DFT (r2SCAN) run on low-density amorphous InGaZnO4 (5.53 g/cm³), Zn atom (bonded to 4 O; 3.32 Å from the defect) at an O vacancy holding two H (charge 0; as two H on metals; the missing O was bonded to 1 Ga and 2 Zn; nearest metals Zn at 1.7 Å, Ga at 2.2 Å, Zn at 2.6 Å, Zn at 3.3 Å and Ga at 3.7 Å) (remark: such values missed their lab check; a learned potential made the glass; includes a lasting rearrangement of the glass) finished: ⁶⁷Zn C_Q = 28.1 MHz, η (EFG) = 0.85
LAK on r²SCAN geometries run on amorphous In-Ga-Zn oxide (In:Ga:Zn = 4:2:3), Zn atom (bonded to 4 O at 1.89 to 2.12 Å), defect-free, quenched sample 3 (remark: such values missed their lab check; a learned potential made the glass) finished: ⁶⁷Zn C_Q = -27.0 MHz
HSE06 on r²SCAN geometries run on indium zinc oxide (amorphous, 1 In per 3 Zn), Zn atom (with a share of the trapped electrons; neighbours O at 1.93 and 2.04 Å; nearest metal Zn at 2.48 Å; 2.03 Å from the defect) at an O vacancy holding one H (charge -1; as H on metal; the missing O was bonded to 1 In and 3 Zn; nearest metals Zn at 1.9 Å, Zn at 2.0 Å, Zn at 2.1 Å, In at 2.1 Å and Zn at 3.0 Å) (remark: such values missed their lab check; a learned potential made the glass; it may ionize in a larger cell; metals trap two of the electrons, and in HSE06 such forms are almost never as stable as charge +1) finished: ⁶⁷Zn C_Q = 41.6 MHz, η (EFG) = 0.72
LAK on r²SCAN geometries run on amorphous indium gallium zinc oxide with an atomic ratio of In:Ga:Zn = 5:1:6, Zn atom (bonded to 4 O; 3.26 Å from the defect) at interstitial H (charge -1; as a hydroxyl; nearest metals Zn at 2.4 Å, Zn at 2.5 Å, In at 2.7 Å, Zn at 2.9 Å and Zn at 3.3 Å) (remark: such values missed their lab check; a learned potential made the glass; it may ionize in a larger cell; metals trap two of the electrons, and in HSE06 such forms are almost never as stable as charge +1) finished: ⁶⁷Zn C_Q = -23.3 MHz